Computed values

AgYSrS$_{3}$ (#63)
functional: DFT-r2SCAN
average volume of silver atoms by Bader partitioning: 18.9 Å3
average volume of strontium atoms by Bader partitioning: 19.2 Å3
average volume of yttrium atoms by Bader partitioning: 14.4 Å3
average volume of sulfur atoms by Bader partitioning: 28.7 Å3

Mg5Ga4 (C2/m)
functional: DFT-r2SCAN
imaginary dielectric function ε$_{2}$ (interband only) at 0.5 eV: 97
imaginary dielectric function ε$_{2}$ (interband only) at 0.75 eV: 49
imaginary dielectric function ε$_{2}$ (interband only) at 1 eV: 30
imaginary dielectric function ε$_{2}$ (interband only) at 1.25 eV: 27
imaginary dielectric function ε$_{2}$ (interband only) at 1.5 eV: 27
imaginary dielectric function ε$_{2}$ (interband only) at 2 eV: 28